Relaxed structures from a DFT study of the reaction TaI5* + H* → TaI4* + HI* on Al-terminated Al3Ta(110) precovered with 17.2 H per nm²

They can include metastable forms and reference structures, such as a clean host or a free molecule. Learned potentials proposed many of the starting structures, and made any amorphous part.

A slab (Al66H24Ta18), relaxed in rev-vdW-DF2 with the first 48 atoms held:
108
Lattice="10.8783 0 0 -2.7196 12.8247 0 0 0 27.5" pbc="T T F"
Al 1.36 2.138 6
Al 4.079 2.138 6
Al 6.799 2.138 6
Al 9.518 2.138 6
Al -1.36 6.412 6
Al 1.36 6.412 6
Al 4.079 6.412 6
Al 6.799 6.412 6
Al -1.36 10.687 6
Al 1.36 10.687 6
Al 4.079 10.687 6
Al 6.799 10.687 6
Al 0 0 7.36
Ta 2.72 0 7.36
Al 5.439 0 7.36
Ta 8.159 0 7.36
Ta 0 4.275 7.36
Al 2.72 4.275 7.36
Ta 5.439 4.275 7.36
Al 8.159 4.275 7.36
Al 0 8.55 7.36
Ta 2.72 8.55 7.36
Al 5.439 8.55 7.36
Ta 8.159 8.55 7.36
Al 1.36 2.138 8.72
Al 4.079 2.138 8.72
Al 6.799 2.138 8.72
Al 9.518 2.138 8.72
Al -1.36 6.412 8.72
Al 1.36 6.412 8.72
Al 4.079 6.412 8.72
Al 6.799 6.412 8.72
Al -1.36 10.687 8.72
Al 1.36 10.687 8.72
Al 4.079 10.687 8.72
Al 6.799 10.687 8.72
Ta 0 0 10.079
Al 2.72 0 10.079
Ta 5.439 0 10.079
Al 8.159 0 10.079
Al 0 4.275 10.079
Ta 2.72 4.275 10.079
Al 5.439 4.275 10.079
Ta 8.159 4.275 10.079
Ta 0 8.55 10.079
Al 2.72 8.55 10.079
Ta 5.439 8.55 10.079
Al 8.159 8.55 10.079
Al 1.41 2.098 11.383
Al 4.083 2.097 11.437
Al 9.463 2.134 11.394
Al 1.372 6.428 11.405
Al 4.084 6.419 11.449
Al -1.376 10.697 11.446
Al 1.358 10.707 11.45
Al 6.78 2.131 11.481
Al -1.339 6.409 11.511
Al 6.791 6.411 11.521
Al 4.092 10.686 11.451
Al 6.794 10.706 11.478
Ta 2.73 0.034 12.703
Al 2.751 4.337 12.743
Ta 2.684 8.543 12.742
Al 8.193 4.37 12.837
Al 5.398 8.602 12.795
Al 2.725 12.703 12.815
Al -2.673 12.795 12.8
Ta 8.204 0.043 12.902
Ta 0.089 4.207 12.858
Ta 5.391 4.227 12.882
Ta 8.117 8.543 12.877
Al -0.051 8.598 12.889
H 0.101 2.387 12.974
H 1.353 9.321 13.83
H 1.506 3.634 14.01
H 4.032 3.746 14.079
Al 1.384 6.464 14.081
Al 4.137 1.841 14.243
Al 6.864 2.121 14.243
Al 9.547 2.171 14.227
Al 4.012 6.613 14.175
Al 3.941 10.617 14.224
Al 6.794 10.625 14.223
Al -1.263 10.802 14.202
H 8.115 5.297 14.331
H 8.767 7.449 14.258
Al 1.542 1.702 14.427
H 5.458 5.31 14.361
H 7.445 0.466 14.53
H 6.226 3.742 14.455
Al 6.813 6.625 14.475
H 2.939 8.189 14.512
Al 1.361 11.104 14.54
H 6.191 12.28 14.502
H -0.512 4.029 14.593
H 7.724 9.079 14.587
Al -1.135 5.899 14.713
H 2.718 5.856 15.085
H 5.093 7.238 15.239
H 5.35 10.188 15.242
H 8.231 11.189 15.232
H 5.521 1.627 15.336
H 8.246 2.654 15.329
H 0.333 6.987 15.255
H 0.128 1.738 15.403
H 2.915 2.399 15.436
H 7.035 6.448 16.04
H 9.456 5.799 16.274
